Computed values

Calculations on an O atom (bonded to 2 In and 2 Zn; 2.78 Å from the defect) at interstitial H (charge -1; as H on metal; nearest metals Zn at 1.7 Å, In at 2.1 Å, Zn at 2.9 Å, Ga at 3.0 Å and In at 3.2 Å) in amorphous InGaZnO₄ with HSE06 on r2SCAN geometries (remark: such values missed their lab check; a learned potential made the glass; usually not the lowest form at this charge; includes a lasting rearrangement of the glass) yield a ¹⁷O quadrupole coupling constant (C_Q) of 2.15 MHz.